Within DFT-LDA, SbBAs2 [P-3m1] is found to have a formation energy of 0.3 eV per atom.

Within DFT (r2SCAN), CaPb2 [P6_3/mmc] is found to have a formation energy of -0.4 eV per atom.

ordered Ge0.75Si0.25 [C2/m] was studied in DFT (r2SCAN) (remark: doubtful: it includes the strain energy of another functional's geometry), where its formation energy equals 0.0 eV per atom.

Within MACE-MPA-0 (machine-learned potential), KRbSn2O3 [R-3m] is found to have a formation energy of -1.6 eV per atom.

Within DFT (PBE), Fe3Cu3Se4 [Cm] (remark: doubtful: it includes the strain energy of another functional's geometry) is found to have a formation energy of 0.0 eV per atom.

Within revPBE, Ni4AuCuSn2 [R-3m] is found to have a formation energy of -0.1 eV per atom.

Within DFT (r2SCAN), Sn4C3Ge [P-4m2] is found to have a formation energy of 0.7 eV per atom.

Within SevenNet-l3i5 (machine-learned potential), ordered InP0.5As0.25Sb0.25 [Pmm2] is found to have a formation energy of -0.2 eV per atom.

Within MACE-MPA-0+D3(BJ) (machine-learned potential), hexagonal yttrium monoaluminate [P6_3/mmc] is found to have a formation energy of -3.5 eV per atom. Measurements on YAlO3 (perovskite, Pnma) find a formation enthalpy of -1813.4 kJ/mol (298 K).

CuAgBrI [R3m] was studied in MACE-MPA-0 (machine-learned potential), where its formation energy equals -0.4 eV per atom.

Within DFT (PBEsol), CoRuSi2 [P4/mmm] is found to have a formation energy of -0.6 eV per atom.

Within DFT (PBEsol), AuCu3-type lanthanum tristannide is found to have a formation energy of -0.6 eV per atom. Experiment gives LaSn3 (Pm-3m) a formation enthalpy of -0.6532 eV/atom (AuCu3 type, 298 K, DTA).

Within DFT-LDA, ordered Sn0.75Si0.75Ge0.5C [P3m1] (remark: doubtful: it includes the strain energy of another functional's geometry) is found to have a formation energy of 0.4 eV per atom.

ordered Sn1.5Ge1.5N4 [R3] was studied in DFT (PBEsol), where its formation energy equals 0.1 eV per atom.

RuCoPtCu [P4mm] was studied in DFT (PBE) (remark: doubtful: it includes the strain energy of another functional's geometry), where its formation energy equals 0.1 eV per atom.

A 2D sheet of Mg2SnSe6Te was studied in PW91, where its formation energy equals -0.5 eV per atom.